r2SCAN+rVV10 predicts that a C atom (in C3H8Si; bonded to 2 H and Si) of the adsorbed product of the step O-SiMe3* + H → O-SiMe2(CH2)* + H2 (earlier: SiMe3(NMe2) binds at O-H and loses NMe2 as HNMe2) on (101) surface of α-cristobalite SiO2 with a single-silanol density of 4.9 nm⁻² (surface coverage 0.61 nm⁻²) (remark: the product may have lower forms) has a bond length d(C-H) of 1.09 Å, a bond length d(C-Si) of 1.85 Å and a height above the topmost non-hydrogen atom of the adsorbate-free surface of 2.0 Å.